step from cyclo[C(CHCH3)CHCHCHCHCH]* and O* (initial state) to cyclo[C(CHCH2)CHCHCHCHCH]* and OH* (final state) on the Ru(10-11) facet by r2SCAN+rVV10//rev-vdW-DF2 (remark: the same calculation in rev-vdW-DF2 missed its lab check) -> activation barrier from the separately adsorbed reactants 1.30 eV
reaction MoCl5* + Si* → MoCl4* + SiCl* on Si-terminated hexagonal MoSi2(10-11) by optB88-vdW//rev-vdW-DF2 (remark: the same calculation in rev-vdW-DF2 missed its lab check; the surface itself rearranges) -> activation barrier from the separately adsorbed reactants 1.13 eV
reaction between the adsorbates Ti(N(CH3)2)2Cl2 and Al(CH3)2 that leaves Ti(N(CH3)2)2Cl and Al(CH3)2Cl bound to the aluminum-terminated (110) face of Al3Ti by r2SCAN+rVV10//rev-vdW-DF2 (remark: the same calculation in rev-vdW-DF2 missed its lab check; may include the slab's own magnetism; further bonds break past the saddle) -> activation barrier from the separately adsorbed reactants 0.61 eV
conversion of surface-bound Me-amd and HCOOH into surface-bound HMe-amd and HCOO on iridium (111), HMe-amd: N,N'-dimethylacetamidine, Me-amd: N,N'-dimethylacetamidinate by optB88-vdW//rev-vdW-DF2 (remark: the same calculation in rev-vdW-DF2 missed its lab check) -> activation barrier from the separately adsorbed reactants 0.36 eV